- hydroxylated wurtzite ZnO(0001), with 5.6 bridging OH per nm², etch step *Zn + *OH + HBr(g) → *Zn-Br + H2O(g) (HBr turning OH into H2O), A_cell = 1.08 nm²: r²SCAN+rVV10 (remark: not checked against measurements; a better way to the gas may need less; no saddle was found; the polar slab has an unscreened field) effective activation energy Ea,eff (largest rise from any state to any subsequent state, desorption included) 1.18 eV
- diamond cubic Si in Fd-3m, As on Si's site next to interstitial C, charge +1, atom: Si with 1 C at 1.78 Å, 2 Si at 2.32 to 2.45 Å and 1 As at 2.40 Å, 1.8 Å from the defect: r²SCAN ΔSCF (remark: such values missed their lab check; one k-point can split like atoms by about 0.3 eV; the frozen core may make Si's shifts 10 to 20% too large) change in silicon 2p binding energy from its perfect-crystal value 0.91 eV, initial-state contribution to the Si 2p core-level shift relative to the perfect crystal 0.83 eV, final-state term of the Si 2p CLS (referenced to the defect-free bulk) 0.08 eV
- the Σ3 (110) twist grain boundary in fcc Ag: DFT (r2SCAN) (remark: a lower structure may exist) d_min(Ag-Ag) 2.74 Å
- single gas-phase pair of neutral Co and Mo atoms, state: lowest found, ratio: interaction energy / unscreened nuclear repulsion energy: scalar-relativistic r²SCAN (remark: not checked against measurements) screening function at r = 0.6 Å 0.0366, screening function at r = 0.7 Å 0.0229, screening function at r = 0.8 Å 0.0145
- AlMe2Cl adsorbed on GaN(0001), with three F for every four top Ga atoms, undissociated, 0.95 molecules/nm²: HSE06-D3//r²SCAN+rVV10 (remark: not checked against measurements; the slab has an unscreened polarization field; at best metastable, as a reacted form is lower in r2SCAN+rVV10; a bond of the surface opens) adsorption energy relative to ½ [AlMe2Cl]2 -2.74 eV
- clean C54-TiSi2(001) slab, intact adsorbed GeH4, adsorption density 0.64 nm⁻²: r²SCAN on r²SCAN+rVV10 geometries (remark: the thin slab distorts; the surface is metastable, as it has a lower form; partly dissociated, with a bond stretched by over 18%; at best metastable, as a reacted form is lower) work function of the adsorbate-covered surface 3.99 eV
- V_O+H complex in a-InSnO with In:Sn = 9:1, Sn–H–In bridge in charge state +1, Sn–H 1.78 Å, H–In 2.32 Å, min. H···O separation 2.49 Å: DFT (r2SCAN) (remark: a learned potential made the glass; this method's wavenumbers just missed their lab check) frequency of the highest harmonic H mode 1616 cm-1, Bader charge of H -0.43 e
- an isolated pair of neutral Br and W atoms, lowest electronic state found, spin-unrestricted: scalar-relativistic ωB97M-V (remark: unlike r2SCAN's) difference between the numbers of majority- and minority-spin electrons at 1.5 Å 3, difference between the numbers of majority- and minority-spin electrons at 1.8 Å 3
- (10-10)-oriented 180° domain wall in Al0.500Sc0.250Y0.250N with the wurtzite structure, IDB* boundary (zigzag), random-alloy model with 216 sites, one configuration only: r²SCAN+rVV10 (remark: not checked against measurements) areal energy density of the domain wall 156 mJ/m², mean domain-wall motion barrier (rigid planar wall, one step) 223 mJ/m²
- gas-phase reaction CH3CH2SH + cyclo[CH2SiH2CH2SiH2] → CH3CH2SSiH2CH2SiH2CH3, second reactant: a molecular model of a carbosilane ring of two Si; surface modeled: a low-k organosilicate: r²SCAN-D4//ωB97X-D3(BJ) (remark: not checked against measurements) H(products) − H(reactants) at 298 K -139.2 kJ/mol
- InGaZnO4 (IGZO) in P2/m, no. 10, complex formed by Al on the Zn site and an interstitial F atom (Al_Zn–F_i), 0 charge state, Ga and Zn arranged in ordered rows: DFT (r2SCAN) (remark: such values missed their lab check, which had only other elements) initial-state shift in Zn 2p core-electron binding energy (ΔCEBE) from its perfect-crystal value, for a single atom 2.6 Å from the defect center -0.14 eV, initial-state shift in Ga 2p core-electron binding energy (ΔCEBE) from its perfect-crystal value, for a single atom 2.7 Å from the defect center 0.23 eV, initial-state shift in Zn 2p core-electron binding energy (ΔCEBE) from its perfect-crystal value, for a single atom 2.9 Å from the defect center -0.15 eV, initial-state shift in Ga 2p core-electron binding energy (ΔCEBE) from its perfect-crystal value, for a single atom 3.5 Å from the defect center -0.34 eV, initial-state shift in Ga 2p core-electron binding energy (ΔCEBE) from its perfect-crystal value, for a single atom 3.8 Å from the defect center 0.15 eV
- CH3CH2C(C)(O)CHCC/Ru(10-15): RPBE//rev-vdW-DF2 (remark: the same calculation in rev-vdW-DF2 missed its lab check) E_form (ref. CH4(g), H2O(g), H2(g)) 8.46 eV
- monoclinic hafnium oxide, Y on the Hf site (Y_Hf), charge 0, spin 1/2, about C1 symmetry, nucleus: Hf with 7 O at 2.05 to 2.25 Å, 3.52 Å from the atom with the most spin: PBEsol on HSE06 geometries (remark: a lower, rearranged state exists) Voronoi atomic spin population ρ -0.003 electrons
- a-Al2O3 (7.2 OH/nm²), Si atom (bonded to 2 H, and to O of the surface) of intact adsorbed SiH2, adsorption density 0.90 nm⁻²: HSE06 ΔSCF on r²SCAN+rVV10 geometries (remark: its lab check passed, but had no case like this; one small patch, and a learned potential made the glass; the surface is metastable, as it has a lower form; at best metastable, as a reacted form is lower; a bond of the surface opens) Si 2p3/2 core ionization energy (relative to the vacuum level of the surface with no adsorbate, calibrated using one experimental peak) 105.16 eV
- HCHO* dissociation to HCO* + H* at the (111) surface of molybdenum: harmonic transition-state theory on r²SCAN+rVV10//rev-vdW-DF2 (remark: the same calculation in rev-vdW-DF2 missed its lab check on barriers) log10(kf/s⁻¹) at 200 °C 8.6, log10(kf/s⁻¹) at 300 °C 9.5, log10(kf/s⁻¹) at 400 °C 10.1, 300 °C reverse rate constant per site at unit coverages, log10(k/s⁻¹) 7.7, log10 of the reaction probability per gas-surface collision at 300 °C 0.0
- L12 NbRu3, (001) single crystal, in-plane transport perpendicular to [100], fully diffuse surface scattering (p = 0): r²SCAN + a Boltzmann size-effect model (remark: not checked against measurements; its bulk resistivity comes from a calculation that missed its lab check) resistivity of a 5 nm wide square wire at 295 K 23.1 micro-ohm cm, resistivity of a 10 nm wide square wire at 295 K 18.0 micro-ohm cm, resistivity of a 20 nm wide square wire at 295 K 15.4 micro-ohm cm
- gas-phase dissociative ionization e⁻ + InMe3(NHMe2) → InMe2(NHMe2) + CH3⁺ + 2 e⁻: r²SCAN-D4//ωB97X-D3(BJ) (remark: not checked against measurements) thermochemical reaction threshold ΔE(0 K) 12.70 eV
- α-cristobalite SiO2(101) with 4.9 single silanols per nm², reaction O-H* + Y(MeCp)3 → O-Y(MeCp)2* + MeCpH (first ligand exchange), 1.63 nm² cell: transition-state theory on ωB97M-V//r²SCAN+rVV10 (remark: r2SCAN+rVV10 missed its lab check on barriers) log10 k_ads→TS (k in s⁻¹) at 100 °C 4.1, log10 k_ads→TS (k in s⁻¹) at 200 °C 5.9, log10 k_ads→TS (k in s⁻¹) at 300 °C 7.1, log10 k_ads→TS (k in s⁻¹) at 400 °C 7.9
- polar orthorhombic (Pca2_1) Hf0.5Zr0.5O2, W on 12.5% of cation sites, compensating cation vacancies on 6.25% of cation sites, cell and ions relaxed to zero stress, single Zr14Hf12W4O64 SQS cell, single-domain state, 1 along the long axis, 3 along P measured from the fluorite phase: hybrid DFT (HSE06) (remark: not checked against measurements; the polar phase is strongly distorted) stiffness tensor element c44 57 GPa, stiffness tensor element c55 31 GPa, stiffness tensor element c66 74 GPa
- reaction 3/4 [AlH(CH3)2]2(g) + 1/2 [RhCl3]2(g) → Rh(s) + 3/2 Al(CH3)Cl2(g) + 3/2 CH4(g): CCSD(T) with measured sublimation enthalpies 298 K reaction enthalpy -6.31 eV
- substrate-free Hf0.5Zr0.5O2 film with a thickness of 8 cation layers, cut parallel to the (101) plane of the polar Pca21 crystal, c as the polar axis, Hf and Zr alternating plane by plane, 37 Å² slab cell carrying 1 added F⁻ on its positive face and the same number of added H⁺ on its negative face: r²SCAN+rVV10 (remark: not checked against measurements) film-center polar displacement along the bulk polar direction divided by the bulk polar displacement 114 %, magnitude of the in-plane cation off-centering relative to the anions at the slab center 0.235 Å, polar displacement Δz (cation minus anion) in the central layers of the slab, toward the positive surface 0.229 Å
- Y-doped polar orthorhombic (Pca2_1) ZrO2 with Y on 6.25% of cation sites, compensating vacancies on 1.56% and uncompensated vacancies on 3.12% of the O sites, cell and ions relaxed to zero stress, single Zr30Y2O61 SQS cell, single-domain state, 1 along the long axis, 3 along P measured from the fluorite phase: DFT-PBEsol (remark: not checked against measurements) stiffness tensor element c11 338 GPa, stiffness tensor element c22 346 GPa, stiffness tensor element c33 336 GPa, stiffness tensor element c23 119 GPa, stiffness tensor element c13 113 GPa, stiffness tensor element c12 139 GPa
- gas-phase dissociative ionization e⁻ + Si(OtBu) → Si + OtBu⁺ (rearranged) + 2 e⁻: PBE0-D3(BJ)//ωB97X-D3(BJ) (remark: not checked against measurements) thermochemical reaction threshold ΔE(0 K) 10.38 eV
- L12 zirconium trialuminide in Pm-3m, no. 221, r2SCAN-relaxed structure: HSE06 + Boltzmann transport with a constant mean free path (remark: the same calculation in r2SCAN missed its lab check) apparent charge-carrier density from the modulus of the mean Hall constant at 295 K 2.54 ×10²² cm⁻³, μH(295 K) per nm of mean free path 2.50 cm²/(V s)